Computed values

| Formula | Space group | Method | Band-gap ZPR (fixed lattice, r2SCAN phonons) [meV] | Fixed-cell band-gap renormalisation at 300 K using r2SCAN phonons [meV] |
|---|---|---|---|---|
| GaAlTeS | R3m, #160 | r2SCAN's harmonic phonons | -87 | -191 |